Calculated properties

Magnesium at the palladium position in orthorhombic PdSi (1 in 16) was studied in HSE06, where its mean density of states in a window of roughly ±0.4 eV centred on E_F equals 0.240 states/eV per atom.
Antimony at the selenium position in tetragonal Y4SiAs2Se [#119] (1 in 8) was studied in r²SCAN+SOC, where its mean density of states in a window of roughly ±0.4 eV centred on E_F equals 0.212 states/eV per atom.
Within r²SCAN, boron at the nitrogen position (site 1 of 5) in trigonal Cr2TiW2N5 [#156] (1 in 20) (remark: doubtful) is found to have a mean density of states in a window of roughly ±0.4 eV centred on E_F of 0.382 states/eV per atom, a spin polarisation of the electronic states near the Fermi level of 10.12 %, a total spin magnetic moment of the cell of 1.375 Bohr magnetons and a maximum site-projected spin moment of 2.847 Bohr magnetons.
Hafnium at the zirconium position in hexagonal Zr3FeAl3Si2 [#189] (16.7% Hf) was studied in GGA-PBEsol, where its mean density of states in a window of roughly ±0.4 eV centred on E_F equals 0.633 states/eV per atom.
Within GGA-PBEsol, neutral hafnium on the zirconium site (site 1 of 2) in rhombohedral Hf2Zr2MoC5 [#160] (30-atom cell) (remark: doubtful: the cells may differ in a second way, such as a distortion that only some of them made, so their differences needn't come from the stated change) is found to have a mean density of states in a window of roughly ±0.4 eV centred on E_F of 0.231 states/eV per atom.
A neutral niobium vacancy (site 5 of 5) in orthorhombic Nb11W [#71] (36-atom cell) was studied in GGA-PBEsol, where its mean density of states in a window of roughly ±0.4 eV centred on E_F equals 1.251 states/eV per atom.
rhombohedral HfPtGa6 [#166] was studied in r²SCAN, where its mean density of states in a window of roughly ±0.4 eV centred on E_F equals 0.274 states/eV per atom.
rhombohedral TaSe2 [#166] was studied in rVV10, where its mean density of states in a window of roughly ±0.4 eV centred on E_F equals 0.515 states/eV per atom, its Voigt–Reuss–Hill shear modulus equals 20.33 GPa, its VRH Young's modulus equals 52.23 GPa, its single-crystal elastic constant C11 equals 117.3 GPa, its single-crystal elastic constant C12 equals 22.46 GPa and its single-crystal elastic constant C13 equals 14.18 GPa.
Within r²SCAN+D4, monoclinic La6CuSe5 [#12] is found to have a mean density of states in a window of roughly ±0.4 eV centred on E_F of 0.608 states/eV per atom.
hexagonal WAl5 [#182] was studied in MS0, where its mean density of states in a window of roughly ±0.4 eV centred on E_F equals 0.181 states/eV per atom.
A neutral Zr-on-Hf antisite in HfZrGe2 [R-3m] (28-atom cell) was studied in rev-vdW-DF2, where its mean density of states in a window of roughly ±0.4 eV centred on E_F equals 0.269 states/eV per atom.
Within optPBE-vdW, a neutral indium interstitial in cubic Sc6In2N [#225] (36-atom cell) is found to have a mean density of states in a window of roughly ±0.4 eV centred on E_F of 0.927 states/eV per atom.
Germanium at the palladium position in Cu3Au-type PdCu3 (1 in 8) was studied in LDA, where its mean density of states in a window of roughly ±0.4 eV centred on E_F equals 0.324 states/eV per atom.
A neutral scandium vacancy (site 1 of 3) in monoclinic YSc5S6 [#12] (36-atom cell) was studied in r²SCAN, where its mean density of states in a window of roughly ±0.4 eV centred on E_F equals 0.483 states/eV per atom.
A neutral oxygen vacancy (next to 1 Hf and 1 Mo) in trigonal Ba3Hf2MoO9 [#164] (30-atom cell) was studied in GGA-PBEsol, where its mean density of states in a window of roughly ±0.4 eV centred on E_F equals 0.202 states/eV per atom, its spin polarisation of the electronic states near the Fermi level equals 43.28 %, its total spin magnetic moment of the cell equals 5.527 Bohr magnetons and its maximum site-projected spin moment equals 1.440 Bohr magnetons.
Within GGA-PBEsol, iridium at the palladium position in B2 MnPd (1 in 16) is found to have a mean density of states in a window of roughly ±0.4 eV centred on E_F of 0.600 states/eV per atom, a total spin magnetic moment of the cell of 0.000 Bohr magnetons and a maximum site-projected spin moment of 3.837 Bohr magnetons.
Within GGA-PBEsol, a neutral Cr-on-V antisite (8-fold site) in V4CrFe3 [P4/mmm] (32-atom cell) is found to have a mean density of states in a window of roughly ±0.4 eV centred on E_F of 1.063 states/eV per atom, a spin polarisation of the electronic states near the Fermi level of 31.15 %, a total spin magnetic moment of the cell of 7.318 Bohr magnetons and a maximum site-projected spin moment of 1.729 Bohr magnetons.
In substituting for Pd (4-fold site) in Y2Pd3AgAl4 [C222] (1 in 9) was studied in GGA-PBEsol, where its mean density of states in a window of roughly ±0.4 eV centred on E_F equals 0.570 states/eV per atom.
Within optB88-vdW, cadmium at the aluminum position (site 2 of 4) in rhombohedral Al4HfZr2C6 [#160] (1 in 16) is found to have a mean density of states in a window of roughly ±0.4 eV centred on E_F of 0.177 states/eV per atom.
monoclinic ZrSn2Te2Se4 [#8] was studied in GGA-PBEsol, where its mean density of states in a window of roughly ±0.4 eV centred on E_F equals 0.329 states/eV per atom.
Within r²SCAN, a neutral niobium vacancy (8-fold site) in tetragonal Ta3Nb4Fe [#123] (32-atom cell) is found to have a mean density of states in a window of roughly ±0.4 eV centred on E_F of 1.071 states/eV per atom, a spin polarisation of the electronic states near the Fermi level of 1.39 % and a maximum site-projected spin moment of 2.111 Bohr magnetons.
Bismuth at the manganese position in G-phase MnAl12 (1 in 4) was studied in r²SCAN, where its mean density of states in a window of roughly ±0.4 eV centred on E_F equals 0.361 states/eV per atom.
Nickel at the iron position in tetragonal La2FeIn8 [#123] (1 in 4) was studied in r²SCAN (remark: not the ground state), where its mean density of states in a window of roughly ±0.4 eV centred on E_F equals 0.469 states/eV per atom, its spin polarisation of the electronic states near the Fermi level equals -8.19 % and its maximum site-projected spin moment equals 2.724 Bohr magnetons.
Within GGA-PBEsol, rhombohedral SrNiGe2 [#166] is found to have a mean density of states in a window of roughly ±0.4 eV centred on E_F of 0.354 states/eV per atom.
Vanadium at the titanium position (site 1 of 3) in trigonal ZrTi5C6 [#164] (20% V) was studied in GGA-PBEsol, where its mean density of states in a window of roughly ±0.4 eV centred on E_F equals 0.244 states/eV per atom.
A sheet of CuNb2Se6 was studied in HSE06, where its mean density of states in a window of roughly ±0.4 eV centred on E_F equals 0.292 states/eV per atom.
A neutral Ge vacancy (site 2 of 5) in Sn3Si3CGe5 [Cm] (36-atom cell) was studied in GGA-PBEsol, where its mean density of states in a window of roughly ±0.4 eV centred on E_F equals 0.199 states/eV per atom.
A neutral copper vacancy (site 1 of 2) in rhombohedral SrNiCu2 [#160] (32-atom cell) was studied in r²SCAN+rVV10, where its mean density of states in a window of roughly ±0.4 eV centred on E_F equals 0.514 states/eV per atom.
Zirconium at the scandium position in orthorhombic Sc2Si3 [#43] (1 in 12) was studied in HSE06, where its mean density of states in a window of roughly ±0.4 eV centred on E_F equals 0.278 states/eV per atom.
ScNb8 [I4/mmm] was studied in GGA-PBEsol, where its mean density of states in a window of roughly ±0.4 eV centred on E_F equals 1.351 states/eV per atom.
Within HSE06, a neutral Sr-on-Rh antisite (site 3 of 3) in Sr2YRh4Sb3 [P-4m2] (30-atom cell) (remark: doubtful: the average over energy may be far from the value at the Fermi level itself, and can even change the other way) is found to have a mean density of states in a window of roughly ±0.4 eV centred on E_F of 0.414 states/eV per atom.
A neutral nickel vacancy (6-fold site) in rhombohedral CuCo3Ni2S8 [#160] (28-atom cell) was studied in GGA-PBEsol, where its mean density of states in a window of roughly ±0.4 eV centred on E_F equals 0.567 states/eV per atom.